{"formula": "orthorhombic Nd₂HfBO₂N₃", "sg": "Pnma, No. 62", "case": "(0 1 0) surface plane, same facet, different termination", "xc": "r2SCAN", "remark": "perhaps lowered by a distortion", "surface energy [J/m2]": 0.81}